First-principles data

1. Nb3WSe8 in Cm, sheet, 2 layers: rVV10 vacuum work function 5.56 eV